At the PET-MAD-S 1.6 (machine-learned potential) level, NbMo3N4 [P-6m2] (P-6m2 order with 6% unlike pairs) shows an E_rel (reference: P-6m2 ordering, 12% unlike pairs) of 2.471 meV/atom.